Calculated properties

1. GeSc₂Se₂Te₂ (space group I-4m2, #119): r²SCAN density 5.133 g/cm³, mean distance to the nearest neighbour 2.797 Å, lattice constant a 5.672 Å, lattice constant c 11.58 Å, mean distance from the Sc site to its 6 nearest neighbours 2.824 Å